Compound & System & Functional & d$_{min}$(N_molecule–Hf_surface) [Å] & Maximum Si-N bond elongation upon adsorption [%] & sum of the Bader net atomic charges over the adsorbed molecule [e] \\
\hline
hydroxylated monoclinic HfO2(-111), with 2.3 terminal OH and 2.3 bridging OH per nm² & (dimethylamino)trimethylsilane adsorbed, 1.31 nm² cell & r2SCAN+rVV10 & 2.52 & 6 & 0.07 \\